optB88-vdW//r²SCAN+rVV10 predicts that the reaction Ru(tmm)(CO)3 → Ru(tmm)(CO)2* + CO* (Ru(tmm)(CO)3 = tricarbonyl(trimethylenemethane)ruthenium) at a full inhibitor layer of butylphosphonic acid (bound by BuPO3H2 → PC4H10O3* + ½ H2; 5.6 per nm²), less one molecule per cell, on clean TiN (100) facet (supercell area of 1.78 nm²) (remark: not checked against measurements; from a constrained structure, not a true saddle) has a transition-state energy (relative to the separated reactants) of 3.33 eV, an activation barrier (from the adsorbed state) of 4.03 eV and a shift of the transition-state energy by the inhibitor (inhibited less uninhibited surface, each at its best site) of 3.91 eV.